First-principles data

* Sc3SnB (Pm-3m): r2SCAN+rVV10 density 4.41 g/cm³, energy above competing phases -3 meV/atom, cohesive energy 5.18 eV/atom, states at Fermi level 0.24 per eV per atom